Computed values

BaSi4O9 (P321), F on O's site, site 6g at 0.26 0.74 0.68 / r2SCAN with HSE06 band edges / zero-phonon line for hole capture in charge state -1: 4.75 eV / reorganization energy for hole capture by the q = -1 defect: 1.35 eV / ⟨ħω⟩ (h⁺ capture, initial q = -1): 79 meV / lower bound on the Huang–Rhys factor S for hole capture in charge state -1: 17.1 / classical hole capture barrier (q = -1): 2.13 eV / photoluminescence peak energy for radiative recombination of a valence-band hole with the defect in charge state -1: 3.39 eV